DFT results

1. adsorbate-free Al(111), Cl atom (bonded to Mo, and to Al of the surface; one of 2 alike) of intact adsorbed MoO2Cl2, coverage 0.91 per nm²: RPBE ΔSCF on r²SCAN+rVV10 geometries (remark: its lab check passed, but had no case like this; partly dissociated, with a bond stretched by over 18%; at best metastable, as a reacted form is lower) core-level Cl 2p3/2 binding energy (from the Fermi level, calibrated to one measured line) 198.59 eV
2. dimerized Si(100) (2×1) with a monolayer of F, one on each dimer atom, Cl atom (in CH3AlCl; bonded to Al) of reacted AlMe2Cl (split into CH3AlClF (with F from the slab, on F) and CH3 (on Si)), coverage 0.85 per nm²: PBEsol ΔSCF on r²SCAN+rVV10 geometries (remark: its lab check passed, but had no case like this; other products may be lower) core-level Cl 2p3/2 binding energy (from the vacuum level of the adsorbate-free surface, calibrated to one measured line) 204.90 eV
3. clean NiAl(110), Cl atom (bonded to Hf, and to Al of the surface; one of 4 alike) of intact adsorbed HfCl4, coverage 1.08 per nm²: RPBE ΔSCF on r²SCAN+rVV10 geometries (remark: its lab check passed, but had no case like this) core-level Cl 2p3/2 binding energy (from the Fermi level, calibrated to one measured line) 198.80 eV
4. bare a-InGaZnO$_4$, Cl atom (bonded to B, and to Zn of the surface) of intact adsorbed BCl3, coverage 0.86 per nm²: PBEsol ΔSCF on r²SCAN+rVV10 geometries (remark: its lab check passed, but had no case like this; one small patch, and a learned potential made the glass; partly dissociated, with a bond stretched by over 18%; at best metastable, as a reacted form is lower) core-level Cl 2p3/2 binding energy (from the vacuum level of the adsorbate-free surface, calibrated to one measured line) 205.05 eV
5. β-Si3N4(0001) with 6.0 NH2 and 6.0 NH per nm², Cl atom (bonded to Zr) of intact adsorbed ZrCl4, coverage 0.67 per nm²: HSE06 ΔSCF on r²SCAN+rVV10 geometries (remark: its lab check passed, but had no case like this; less sure, as electrons probably drifted into a level that the hole pulls down) core-level Cl 2p3/2 binding energy (from the vacuum level of the adsorbate-free surface, calibrated to one measured line) 202.93 eV
6. TiN(111) slab capped by a complete O plane in place of the next N plane, with one O–H bond per three capping O atoms, Cl atom (bonded to Mo, and to Ti of the surface; Cl-Mo 2.37 Å, Cl-surface Ti 2.55 Å) of intact adsorbed MoOCl4, coverage 1.08 per nm²: RPBE ΔSCF on r²SCAN+rVV10 geometries (remark: its lab check passed, but had no case like this; an idealized termination; a bond of the surface opens) core-level Cl 2p3/2 binding energy (from the Fermi level, calibrated to one measured line) 198.94 eV
7. bare InP(110), Cl atom (in ClMoO2; bonded to Mo) of the adsorbed product of the step MoO2Cl2 → MoO2Cl* + Cl*, coverage 0.68 per nm²: HSE06 ΔSCF on r²SCAN+rVV10 geometries (remark: its lab check passed, but had no case like this; the product may have lower forms; less sure, as electrons probably drifted into a level that the hole pulls down) core-level Cl 2p3/2 binding energy (from the vacuum level of the adsorbate-free surface, calibrated to one measured line) 204.43 eV
8. non-crystalline Al$_2$O$_3$ carrying 7.2 OH per nm² of surface, Cl atom (bonded to Hf; accepting an H bond from O; Cl-Hf 2.50 Å) of intact adsorbed HfCl4, coverage 0.90 per nm²: r²SCAN ΔSCF on r²SCAN+rVV10 geometries (remark: its lab check passed, but had no case like this; one small patch, and a learned potential made the glass; the surface is metastable, as it has a lower form; a bond of the surface opens) core-level Cl 2p3/2 binding energy (from the vacuum level of the adsorbate-free surface, calibrated to one measured line) 203.46 eV
9. Ge(100)-p(2×2) (clean, buckled dimers), Cl atom (bonded to Hf; one of 3 alike) of intact adsorbed HfCl4, coverage 0.78 per nm²: PBEsol ΔSCF on r²SCAN+rVV10 geometries (remark: its lab check passed, but had no case like this) core-level Cl 2p3/2 binding energy (from the vacuum level of the adsorbate-free surface, calibrated to one measured line) 203.30 eV
10. bare monoclinic ZrO2(-111), Cl atom (in AlCl2; bonded to Al) of reacted AlCl3 (split into AlCl2 (on O and Zr) and Cl (on Zr)), coverage 0.75 per nm²: PBEsol ΔSCF on r²SCAN+rVV10 geometries (remark: its lab check passed, but had no case like this; other products may be lower) core-level Cl 2p3/2 binding energy (from the vacuum level of the adsorbate-free surface, calibrated to one measured line) 203.86 eV
11. clean MgO(100), Cl atom (bonded to B, and to Mg of the surface; one of 3 alike) of intact adsorbed BCl3, coverage 0.71 per nm²: HSE06 ΔSCF on r²SCAN+rVV10 geometries (remark: its lab check passed, but had no case like this; a bond of the surface opens) core-level Cl 2p3/2 binding energy (from the vacuum level of the adsorbate-free surface, calibrated to one measured line) 203.72 eV
12. bare (010) surface of NiSi (space group Pnma, b < a and b < c), Cl atom (bonded to Si of the surface) of reacted SiMe2Cl2 (split into C2H6ClSi (on Ni and Si) and Cl (on Si)), coverage 0.89 per nm²: RPBE ΔSCF on r²SCAN+rVV10 geometries (remark: its lab check passed, but had no case like this; the thin slab distorts; the surface is metastable, as it has a lower form; other products may be lower) core-level Cl 2p3/2 binding energy (from the Fermi level, calibrated to one measured line) 198.78 eV
13. Ru(0001) with one hcp-bound O atom per four top-layer Ru atoms (2×2 periodicity), Cl atom (bonded to Ru of the surface; one of 3 alike) of reacted InCl3 (split into In (on Ru) and 3 × Cl (on Ru)), coverage 0.99 per nm²: PBEsol ΔSCF on r²SCAN+rVV10 geometries (remark: its lab check passed, but had no case like this; other products may be lower) core-level Cl 2p3/2 binding energy (from the Fermi level, calibrated to one measured line) 197.42 eV
14. bare Mo(110), Cl atom (bonded to 3 Mo of the surface; one of 2 alike) of the adsorbed product of the step TiCl3* → TiCl2* + Cl* (earlier: TiCl4 dissociates at its bond to Cl), coverage 0.89 per nm²: PBEsol ΔSCF on r²SCAN+rVV10 geometries (remark: its lab check passed, but had no case like this; the product may have lower forms) core-level Cl 2p3/2 binding energy (from the Fermi level, calibrated to one measured line) 199.43 eV
15. pristine monoclinic HfO$_2$(-111), Cl atom (bonded to Si; Cl-Si 2.11 Å) of intact adsorbed SiCl4, coverage 0.76 per nm²: HSE06 ΔSCF on r²SCAN+rVV10 geometries (remark: its lab check passed, but had no case like this; at best metastable, as a reacted form is lower) core-level Cl 2p3/2 binding energy (from the vacuum level of the adsorbate-free surface, calibrated to one measured line) 204.26 eV
16. (101) face of alpha-cristobalite SiO$_2$ carrying 4.9 hydroxyls per square nanometre as single silanols, Cl atom (in Cl2HOSi; bonded to Si; one of 2 alike) of the adsorbed product of the step O-SiCl3* + H2O → O-SiCl2(OH)* + HCl (earlier: SiCl4 binds at O-H and loses Cl as HCl), coverage 0.61 per nm²: PBEsol ΔSCF on r²SCAN+rVV10 geometries (remark: its lab check passed, but had no case like this; the product may have lower forms) core-level Cl 2p3/2 binding energy (from the vacuum level of the adsorbate-free surface, calibrated to one measured line) 205.85 eV